First-principles data

orthorhombic Mg1 O5 Si2 (Cmcm) by GGA-PBEsol → average electron effective mass 0.46 mₑ
orthorhombic Hg3 Te4 Zn1 (Amm2) by PET-OMAD-S (machine-learned potential) (remark: without LO-TO splitting) → highest optical phonon frequency at Γ 169 1/cm
tetragonal Au2 Bi1 Sb1 Sr2 (P-4m2) by HSE06 hybrid DFT → calculated VBM–CBM gap 0.00 eV
HfTaPt10 (C2/m) by r2SCAN meta-GGA (remark: without LO-TO splitting) → highest optical phonon frequency at Γ 184 1/cm